1. ordered Cd0.5Hg0.5I2 (C2/m): LDA (remark: doubtful) direction-averaged hole mass mh (harmonic mean) 0.667 m_0
2. ZrSiC2 (P3m1): rev-vdW-DF2 (remark: doubtful: the gap is so narrow that the bands may be inverted) direction-averaged hole mass mh (harmonic mean) 0.223 m_0
3. KH2PO3Te (Cm): GGA-PBEsol (remark: doubtful) direction-averaged hole mass mh (harmonic mean) 1.634 m_0
4. Sb2CO5 (Imm2), at 3 GPa: PBE+D3(BJ) direction-averaged hole mass mh (harmonic mean) 1.369 m_0
5. ordered GaP0.2As0.8 (R3m): GGA-PBE direction-averaged hole mass mh (harmonic mean) 0.064 m_0
6. GaAuO3 (C2/c): WC (remark: doubtful) direction-averaged hole mass mh (harmonic mean) 1.019 m_0
7. Ag3Cl2Br (I4/mmm): GGA-PBEsol direction-averaged hole mass mh (harmonic mean) 0.504 m_0, G_VRH 8.86 GPa, E_Hill 25.22 GPa, elastic constant C11 65.03 GPa, elastic constant C12 54.17 GPa
8. AuLa4LiO8 (Cmmm): GGA-PBEsol direction-averaged hole mass mh (harmonic mean) 4.173 m_0